Calculated properties

Formula & Symmetry & Method & Result \\
\hline
AgNi2Y3 & P4/mmm, #123 & DFT (PBEsol) & DOS near E_F (about ±0.2 eV) 0.745 states/eV per atom; G_H 35.89 GPa; Hill Young's modulus E_H 94.50 GPa; C11 137.6 GPa; C12 57.24 GPa; C13 61.92 GPa \\
tetragonal Pt2Si & - & MGGAC & computed energy gap 0.00 eV \\